First-principles data

| Compound | Space group | Functional | Photon-energy span of the optically clear window above the lowest-lying plasmon mode [eV] | Width of the energy window where the principal components of Re ε differ in sign [eV] | C*ab | Lightness L* | CIELAB a* | CIELAB b* |
|---|---|---|---|---|---|---|---|---|
| Ba₂NbO₂F₄ | I4/mmm | r2SCAN+rVV10 | 2.85 | 1.35 | 11 | 23 | 0.00 | -11 |
| CsCl-type SrCd | - | r2SCAN | 1.44 | 0.00 | 3 | 82 | -2 | 2 |